First-principles data

With r2SCAN+rVV10 shifted to the HSE06 gap, we obtain for C25H20N2O8 in P1, #1 a computed absorption onset relative to the band gap of 0.40 eV, a photon energy hν at the 10 per micron onset of direct absorption of 3.91 eV, an α_dir(589 nm) of 0.00 per μm and a limiting efficiency of a 0.5-micrometre-thick solar cell based on the direct absorption spectrum of 3.0 %.
Calculations on C22H18CuN2O18Yb2 in P-1, #2 with r2SCAN+rVV10 yield an Yb-site μ_spin magnitude (incl. SOC) of 0.84 μ_B, a Cu-site μ_spin magnitude (incl. SOC) of 0.65 μ_B and a net spin moment with SOC of 0.83 μB per formula unit.
With r2SCAN+rVV10, we obtain for C3H4N4O in P21/c an electron effective mass m* of 1.50 m_0.
With DFT (r2SCAN), we obtain for intermetallic BaRhAl6 in P4/mmm, #123 a d_NN(Rh–Al) of 2.57 Å, a first-neighbor distance r(Al–Al) of 2.67 Å and a d_NN(Ba–Al) of 3.36 Å.
Calculations on ordered Ti2Te2.5S0.5 in C2/m, #12 with DFT (r2SCAN) yield a free-carrier plasma frequency of 2.24 eV, a Fermi velocity v_F (rms) of 3.46 ×10⁵ m/s, a ρ·λ of 36.3 ×10⁻¹⁶ Ω m², an ω_p,min of 0.90 eV, a largest principal plasma frequency of 3.59 eV and a resistivity × MFP along the best axis of 14.8 ×10⁻¹⁶ Ω m².
With r2SCAN + spin-orbit coupling, we obtain for C13H11N3OS in P-1 a hole-band spin splitting of 0.00 meV, a spin-splitting coefficient α_VB of 0.00 eV Å, a conduction-electron spin splitting of 0.00 meV and a spin-splitting coefficient α for conduction electrons of 0.00 eV Å.
Calculations on Au5Zn4 in Immm with DFT (r2SCAN) yield a mean Bader charge on gold atoms of -0.45 e and a mean Bader charge on zinc atoms of 0.57 e.
Calculations on the scandium cobalt gallium selenide Sc2CoGaSe in P4/nmm, #129 with DFT (r2SCAN) yield a largest spin magnetic moment in an atom-centered sphere of 1.10 μ_B.
With DFT (r2SCAN), we obtain for BaAsF5 in P-1, #2 an energy above the convex hull of 0.0 meV/atom, an atomization energy per atom of 4.42 eV atom⁻¹ and a density ρ of 4.58 g/cm3.
Calculations on intermetallic Ba2Ag5In5 in Amm2, #38 with DFT (r2SCAN) yield a free-carrier plasma frequency of 3.03 eV, a Fermi velocity v_F (rms) of 4.86 ×10⁵ m/s, a ρ·λ of 28.2 ×10⁻¹⁶ Ω m², an ω_p,min of 2.76 eV, a largest principal plasma frequency of 3.37 eV and a resistivity × MFP along the best axis of 24.9 ×10⁻¹⁶ Ω m².
With DFT (r2SCAN), we obtain for the palladium aluminum antimonide Pd12Al3Sb in P4/mmm, #123 a volume-normalised absorption cross-section of a small spherical particle in water over 400–700 nm of 13 μm²/μm³ and a volume-normalised absorption cross-section of a small spherical particle in water over 700–1350 nm of 3.7 μm²/μm³.
Calculations on the lanthanum yttrium hafnium nitride LaY2HfN4 in P2/m, #10 with DFT (r2SCAN) yield a volume-normalised absorption cross-section of a small spherical particle in water over 400–700 nm of 7.1 μm²/μm³ and a volume-normalised absorption cross-section of a small spherical particle in water over 700–1350 nm of 28 μm²/μm³.
With DFT (r2SCAN), we obtain for V7P4 in C2/m an avg. Bader vol. (V) of 10.2 Å³ and an avg. Bader vol. (P) of 17.0 Å³.
Calculations on intermetallic SrCaPt2Ga4 in Amm2, #38 with DFT (r2SCAN) yield a DOS(E_F) of 0.40 per eV per atom.
With DFT (r2SCAN), we obtain for intermetallic Mg2Rh3In2 in R-3m, #166 a V_zz at the Mg nucleus of -1.20 ×10²¹ V/m², a (V_xx − V_yy)/V_zz at the Mg site of 0.00, a modulus of the magnesium nuclear quadrupole coupling e²Qq/h of 5.79 MHz, a frequency of the uppermost Mg NQR line of 1.74 MHz, a V_zz at the In nucleus of 11.8 ×10²¹ V/m² and a (V_xx − V_yy)/V_zz at the In site of 0.00.
Calculations on SnP4 in P21/c with DFT (r2SCAN) yield a DOS(E_F) of 0.18 per eV per atom.